Relaxed structures from a DFT study of these cases, among others:
- an antiparallel bilayer of H-WTe2 on SnS2 in AbC AcA stacking; sites lettered from the bottom, anions in capitals, strained to a common lattice
- an antiparallel bilayer of H-WTe2 on SnS2 in AbC BaB stacking; sites lettered from the bottom, anions in capitals, strained to a common lattice
- an antiparallel bilayer of H-WTe2 on SnS2 midway between AbC AcA and AbC BaB stacking; sites lettered from the bottom, anions in capitals, strained to a common lattice
- an antiparallel bilayer of H-WTe2 on SnS2 in AbC CbC stacking; sites lettered from the bottom, anions in capitals, strained to a common lattice
- an antiparallel bilayer of H-WTe2 on SnS2 sliding from AbC AcA to AbC BaB stacking; sites lettered from the bottom, anions in capitals, strained to a common lattice
- an antiparallel bilayer of H-WTe2 on SnS2 with its upper layer shifted 1/6 of the cell's long diagonal from AbC CbC stacking; sites lettered from the bottom, anions in capitals, strained to a common lattice
- an antiparallel bilayer of H-WTe2 on SnS2 with its upper layer shifted 5/12 of the cell's long diagonal from AbC CbC stacking; sites lettered from the bottom, anions in capitals, strained to a common lattice
- an antiparallel bilayer of H-WTe2 on SnS2 with its upper layer shifted 7/12 of the cell's long diagonal from AbC CbC stacking; sites lettered from the bottom, anions in capitals, strained to a common lattice

They can include metastable forms, forms that only their symmetry keeps from distorting, and reference structures, such as a clean host or a free molecule. Many lattices were held, and may come from another functional.

A free-standing sheet (2 Te and 1 W atoms), relaxed in r2SCAN+rVV10:
3
Lattice="3.1128 -1.7972 0 3.1128 1.7972 0 0 0 18" pbc="T T F"
Te 0 0 7.221
W 2.075 0 9
Te 0 0 10.779

A free-standing sheet (2 S, 1 Sn, 2 Te and 1 W atoms), relaxed in r2SCAN+rVV10:
6
Lattice="3.1128 -1.7972 0 3.1128 1.7972 0 0 0 24" pbc="T T F"
S 0 0 6.743
Sn 2.075 0 8.232
S 4.15 0 9.724
Te 4.15 0 13.695
W 2.075 0 15.476
Te 4.15 0 17.256

A free-standing sheet (2 S, 1 Sn, 2 Te and 1 W atoms), relaxed in r2SCAN+rVV10 with the layers' lateral shift held:
6
Lattice="3.1128 -1.7972 0 3.1128 1.7972 0 0 0 24" pbc="T T F"
S 0.006 0 6.886
Sn 2.078 0 8.374
S 4.142 0 9.867
Te 5.191 0 13.553
W 3.113 0 15.334
Te 5.185 0 17.114

A free-standing sheet (2 S, 1 Sn, 2 Te and 1 W atoms), relaxed in r2SCAN+rVV10:
6
Lattice="3.1128 -1.7972 0 3.1128 1.7972 0 0 0 24" pbc="T T F"
S 0 0 7.099
Sn 2.075 0 8.587
S 4.15 0 10.08
Te 0 0 13.34
W 4.15 0 15.121
Te 0 0 16.901

A free-standing sheet (2 S, 1 Sn, 2 Te and 1 W atoms), relaxed in r2SCAN+rVV10 with the layers' lateral shift held:
6
Lattice="3.1128 -1.7972 0 3.1128 1.7972 0 0 0 24" pbc="T T F"
S 6.219 0 7.059
Sn 2.072 0 8.547
S 4.159 0 10.04
Te 0.517 0 13.38
W 4.669 0 15.161
Te 0.521 0 16.941

A free-standing sheet (2 S, 1 Sn, 2 Te and 1 W atoms), relaxed in r2SCAN+rVV10 with the layers' lateral shift held:
6
Lattice="3.1128 -1.7972 0 3.1128 1.7972 0 0 0 24" pbc="T T F"
S 6.221 0 7.006
Sn 2.073 0 8.493
S 4.157 0 9.986
Te 1.037 0 13.434
W 5.188 0 15.214
Te 1.038 0 16.994

A free-standing sheet (2 S, 1 Sn, 2 Te and 1 W atoms), relaxed in r2SCAN+rVV10 with the layers' lateral shift held:
6
Lattice="3.1128 -1.7972 0 3.1128 1.7972 0 0 0 24" pbc="T T F"
S 6.224 0 7.006
Sn 2.075 0 8.493
S 4.153 0 9.986
Te 1.557 0 13.433
W 5.707 0 15.214
Te 1.556 0 16.994

A free-standing sheet (2 S, 1 Sn, 2 Te and 1 W atoms), relaxed in r2SCAN+rVV10:
6
Lattice="3.1128 -1.7972 0 3.1128 1.7972 0 0 0 24" pbc="T T F"
S 0 0 7.033
Sn 2.075 0 8.52
S 4.15 0 10.012
Te 2.075 0 13.407
W 0 0 15.188
Te 2.075 0 16.968

A free-standing sheet (2 S, 1 Sn, 2 Te and 1 W atoms), relaxed in r2SCAN+rVV10 with the layers' lateral shift held:
6
Lattice="3.1128 -1.7972 0 3.1128 1.7972 0 0 0 24" pbc="T T F"
S 6.223 0 6.869
Sn 2.073 0 8.357
S 4.155 0 9.85
Te 3.11 0 13.57
W 1.038 0 15.351
Te 3.115 0 17.13

A free-standing sheet (2 Te and 1 W atoms), relaxed in rev-vdW-DF2:
3
Lattice="3.1143 -1.798 0 3.1143 1.798 0 0 0 18" pbc="T T F"
Te 0 0 7.205
W 2.076 0 9
Te 0 0 10.795

A free-standing sheet (2 S, 1 Sn, 2 Te and 1 W atoms), relaxed in rev-vdW-DF2:
6
Lattice="3.1143 -1.798 0 3.1143 1.798 0 0 0 24" pbc="T T F"
S 0 0 6.762
Sn 2.076 0 8.275
S 4.152 0 9.796
Te 4.152 0 13.644
W 2.076 0 15.442
Te 4.152 0 17.237

A free-standing sheet (2 S, 1 Sn, 2 Te and 1 W atoms), relaxed in rev-vdW-DF2 with the layers' lateral shift held:
6
Lattice="3.1143 -1.798 0 3.1143 1.798 0 0 0 24" pbc="T T F"
S 0.007 0 6.904
Sn 2.08 0 8.417
S 4.141 0 9.94
Te 5.194 0 13.502
W 3.114 0 15.299
Te 5.187 0 17.095

A free-standing sheet (2 S, 1 Sn, 2 Te and 1 W atoms), relaxed in rev-vdW-DF2:
6
Lattice="3.1143 -1.798 0 3.1143 1.798 0 0 0 24" pbc="T T F"
S 0 0 7.131
Sn 2.076 0 8.644
S 4.152 0 10.166
Te 0 0 13.274
W 4.152 0 15.073
Te 0 0 16.868

A free-standing sheet (2 S, 1 Sn, 2 Te and 1 W atoms), relaxed in rev-vdW-DF2 with the layers' lateral shift held:
6
Lattice="3.1143 -1.798 0 3.1143 1.798 0 0 0 24" pbc="T T F"
S 6.22 0 7.088
Sn 2.072 0 8.6
S 4.165 0 10.123
Te 0.517 0 13.318
W 4.671 0 15.116
Te 0.521 0 16.912

A free-standing sheet (2 S, 1 Sn, 2 Te and 1 W atoms), relaxed in rev-vdW-DF2 with the layers' lateral shift held:
6
Lattice="3.1143 -1.798 0 3.1143 1.798 0 0 0 24" pbc="T T F"
S 6.221 0 7.029
Sn 2.073 0 8.541
S 4.162 0 10.064
Te 1.037 0 13.377
W 5.19 0 15.175
Te 1.039 0 16.97

A free-standing sheet (2 S, 1 Sn, 2 Te and 1 W atoms), relaxed in rev-vdW-DF2 with the layers' lateral shift held:
6
Lattice="3.1143 -1.798 0 3.1143 1.798 0 0 0 24" pbc="T T F"
S 6.226 0 7.029
Sn 2.076 0 8.541
S 4.156 0 10.064
Te 1.558 0 13.377
W 5.709 0 15.175
Te 1.557 0 16.971

A free-standing sheet (2 S, 1 Sn, 2 Te and 1 W atoms), relaxed in rev-vdW-DF2:
6
Lattice="3.1143 -1.798 0 3.1143 1.798 0 0 0 24" pbc="T T F"
S 0 0 7.053
Sn 2.076 0 8.564
S 4.152 0 10.087
Te 2.076 0 13.354
W 0 0 15.151
Te 2.076 0 16.948

A free-standing sheet (2 S, 1 Sn, 2 Te and 1 W atoms), relaxed in rev-vdW-DF2 with the layers' lateral shift held:
6
Lattice="3.1143 -1.798 0 3.1143 1.798 0 0 0 24" pbc="T T F"
S 6.226 0 6.882
Sn 2.074 0 8.394
S 4.157 0 9.917
Te 3.112 0 13.524
W 1.038 0 15.322
Te 3.117 0 17.118

A free-standing sheet (2 Te and 1 W atoms), relaxed in optB86b-vdW:
3
Lattice="3.1101 -1.7956 0 3.1101 1.7956 0 0 0 18" pbc="T T F"
Te 0 0 7.204
W 2.073 0 9
Te 0 0 10.796

A free-standing sheet (2 S, 1 Sn, 2 Te and 1 W atoms), relaxed in optB86b-vdW:
6
Lattice="3.1101 -1.7956 0 3.1101 1.7956 0 0 0 24" pbc="T T F"
S 0 0 6.759
Sn 2.073 0 8.273
S 4.147 0 9.794
Te 4.147 0 13.644
W 2.073 0 15.443
Te 4.147 0 17.239

A free-standing sheet (2 S, 1 Sn, 2 Te and 1 W atoms), relaxed in optB86b-vdW with the layers' lateral shift held:
6
Lattice="3.1101 -1.7956 0 3.1101 1.7956 0 0 0 24" pbc="T T F"
S 0.007 0 6.9
Sn 2.077 0 8.413
S 4.136 0 9.935
Te 5.187 0 13.504
W 3.11 0 15.303
Te 5.18 0 17.099

A free-standing sheet (2 S, 1 Sn, 2 Te and 1 W atoms), relaxed in optB86b-vdW:
6
Lattice="3.1101 -1.7956 0 3.1101 1.7956 0 0 0 24" pbc="T T F"
S 0 0 7.125
Sn 2.073 0 8.638
S 4.147 0 10.16
Te 0 0 13.278
W 4.147 0 15.078
Te 0 0 16.874

A free-standing sheet (2 S, 1 Sn, 2 Te and 1 W atoms), relaxed in optB86b-vdW with the layers' lateral shift held:
6
Lattice="3.1101 -1.7956 0 3.1101 1.7956 0 0 0 24" pbc="T T F"
S 6.212 0 7.081
Sn 2.069 0 8.594
S 4.159 0 10.117
Te 0.516 0 13.323
W 4.665 0 15.122
Te 0.521 0 16.918

A free-standing sheet (2 S, 1 Sn, 2 Te and 1 W atoms), relaxed in optB86b-vdW with the layers' lateral shift held:
6
Lattice="3.1101 -1.7956 0 3.1101 1.7956 0 0 0 24" pbc="T T F"
S 6.213 0 7.021
Sn 2.071 0 8.534
S 4.156 0 10.057
Te 1.036 0 13.382
W 5.183 0 15.181
Te 1.038 0 16.978

A free-standing sheet (2 S, 1 Sn, 2 Te and 1 W atoms), relaxed in optB86b-vdW with the layers' lateral shift held:
6
Lattice="3.1101 -1.7956 0 3.1101 1.7956 0 0 0 24" pbc="T T F"
S 6.218 0 7.023
Sn 2.073 0 8.535
S 4.15 0 10.058
Te 1.556 0 13.381
W 5.702 0 15.18
Te 1.554 0 16.977

A free-standing sheet (2 S, 1 Sn, 2 Te and 1 W atoms), relaxed in optB86b-vdW:
6
Lattice="3.1101 -1.7956 0 3.1101 1.7956 0 0 0 24" pbc="T T F"
S 0 0 7.046
Sn 2.073 0 8.557
S 4.147 0 10.08
Te 2.073 0 13.359
W 0 0 15.158
Te 2.073 0 16.955

A free-standing sheet (2 S, 1 Sn, 2 Te and 1 W atoms), relaxed in optB86b-vdW with the layers' lateral shift held:
6
Lattice="3.1101 -1.7956 0 3.1101 1.7956 0 0 0 24" pbc="T T F"
S 6.217 0 6.877
Sn 2.071 0 8.39
S 4.152 0 9.913
Te 3.107 0 13.526
W 1.037 0 15.325
Te 3.113 0 17.122

A free-standing sheet (2 Te and 1 W atoms), relaxed in LDA:
3
Lattice="3.0655 -1.7698 0 3.0655 1.7698 0 0 0 18" pbc="T T F"
Te 0 0 7.22
W 2.044 0 9
Te 0 0 10.78

A free-standing sheet (2 S, 1 Sn, 2 Te and 1 W atoms), relaxed in LDA:
6
Lattice="3.0655 -1.7698 0 3.0655 1.7698 0 0 0 24" pbc="T T F"
S 0 0 6.804
Sn 2.044 0 8.303
S 4.087 0 9.809
Te 4.087 0 13.632
W 2.044 0 15.414
Te 4.087 0 17.195

A free-standing sheet (2 S, 1 Sn, 2 Te and 1 W atoms), relaxed in LDA with the layers' lateral shift held:
6
Lattice="3.0655 -1.7698 0 3.0655 1.7698 0 0 0 24" pbc="T T F"
S 0.006 0 6.963
Sn 2.047 0 8.462
S 4.077 0 9.97
Te 5.111 0 13.472
W 3.066 0 15.255
Te 5.106 0 17.035

A free-standing sheet (2 S, 1 Sn, 2 Te and 1 W atoms), relaxed in LDA:
6
Lattice="3.0655 -1.7698 0 3.0655 1.7698 0 0 0 24" pbc="T T F"
S 0 0 7.229
Sn 2.044 0 8.726
S 4.087 0 10.237
Te 0 0 13.204
W 4.087 0 14.99
Te 0 0 16.77

A free-standing sheet (2 S, 1 Sn, 2 Te and 1 W atoms), relaxed in LDA with the layers' lateral shift held:
6
Lattice="3.0655 -1.7698 0 3.0655 1.7698 0 0 0 24" pbc="T T F"
S 6.121 0 7.183
Sn 2.039 0 8.681
S 4.102 0 10.191
Te 0.508 0 13.251
W 4.598 0 15.035
Te 0.514 0 16.816

A free-standing sheet (2 S, 1 Sn, 2 Te and 1 W atoms), relaxed in LDA with the layers' lateral shift held:
6
Lattice="3.0655 -1.7698 0 3.0655 1.7698 0 0 0 24" pbc="T T F"
S 6.122 0 7.113
Sn 2.04 0 8.611
S 4.1 0 10.12
Te 1.021 0 13.322
W 5.109 0 15.105
Te 1.023 0 16.886

A free-standing sheet (2 S, 1 Sn, 2 Te and 1 W atoms), relaxed in LDA with the layers' lateral shift held:
6
Lattice="3.0655 -1.7698 0 3.0655 1.7698 0 0 0 24" pbc="T T F"
S 6.127 0 7.105
Sn 2.043 0 8.602
S 4.092 0 10.11
Te 1.533 0 13.331
W 5.62 0 15.114
Te 1.533 0 16.895

A free-standing sheet (2 S, 1 Sn, 2 Te and 1 W atoms), relaxed in LDA:
6
Lattice="3.0655 -1.7698 0 3.0655 1.7698 0 0 0 24" pbc="T T F"
S 0 0 7.132
Sn 2.044 0 8.629
S 4.087 0 10.138
Te 2.044 0 13.304
W 0 0 15.087
Te 2.044 0 16.868

A free-standing sheet (2 S, 1 Sn, 2 Te and 1 W atoms), relaxed in LDA with the layers' lateral shift held:
6
Lattice="3.0655 -1.7698 0 3.0655 1.7698 0 0 0 24" pbc="T T F"
S 6.129 0 6.934
Sn 2.042 0 8.432
S 4.091 0 9.939
Te 3.064 0 13.502
W 1.022 0 15.284
Te 3.067 0 17.065

A free-standing sheet (2 S, 1 Sn, 2 Te and 1 W atoms), relaxed in r2SCAN+rVV10 with the layers' lateral shift held:
6
Lattice="3.1128 -1.7972 0 3.1128 1.7972 0 0 0 24" pbc="T T F"
S 3.11 1.792 6.95
Sn 2.074 -0.003 8.438
S 4.155 0.008 9.931
Te 1.037 0.446 13.49
W 5.188 0.449 15.27
Te 1.038 0.452 17.05
